Calculated properties

Ta4AlC3 [P63/mmc]
functional: r²SCAN
second-order elastic constant C33: 393 GPa
second-order elastic constant C44: 183 GPa
second-order elastic constant C66: 151 GPa

CsCl-type TmCd [Pm3̄m]
functional: r²SCAN
second-order elastic constant C33: 89.3 GPa
second-order elastic constant C44: 52.1 GPa
second-order elastic constant C66: 52.1 GPa

chalcopyrite CuAlS₂
functional: HSEsol
second-order elastic constant C33: 124 GPa
second-order elastic constant C44: 51.3 GPa
second-order elastic constant C66: 50.6 GPa

Hf₂SnC MAX phase [P6₃/mmc]
functional: HSE
second-order elastic constant C33: 253 GPa
second-order elastic constant C44: 102 GPa
second-order elastic constant C66: 96.2 GPa